[r2SCAN+rVV10] NF3 on chlorinated rutile TiO2(110) (2.6 terminal Cl and 2.6 bridging Cl per nm²), undissociated, 0.87 molecules/nm²: shortest bond from adsorbate F to surface Ti = 2.38 Å, largest change in F-N bond length on adsorption = 0.086 Å